a-In–Ga–Zn–O with cation ratio In:Ga:Zn = 1:1:2, O atom (bonded to 1 In and 2 Zn; 3.04 Å from the defect) at an O vacancy holding two H (charge 0; as two H on metals; the missing O was bonded to 1 In, 1 Ga and 2 Zn; nearest metals In at 2.1 Å, Zn at 2.1 Å, Zn at 2.1 Å, Ga at 2.5 Å and Zn at 3.4 Å) / r²SCAN (remark: not checked against measurements; a learned potential made the glass; with the core hole its sign may differ) / initial-state O 1s binding-energy shift (relative to its element's mean in the defect-free film): -0.84 eV / initial-state O 1s binding-energy shift (relative to the same atom without the defect): -0.09 eV
adsorbate-free Ge(100) with buckled Ge-Ge dimers in a p(2×2) arrangement, Mo atom (bonded to O and 4 Cl) of intact adsorbed MoOCl4, adsorbate coverage of 0.78 per nm² / HSE06 ΔSCF on r2SCAN+rVV10 geometries (remark: its lab check passed, but had no case like this; its calibration, in a metal, may not carry over; at best metastable, as a reacted form is lower; less sure, as electrons probably drifted into a level that the hole pulls down; less sure for a transition metal in a compound) / core-level Mo 3d5/2 binding energy (from the vacuum level of the adsorbate-free surface, calibrated to one measured line): 235.51 eV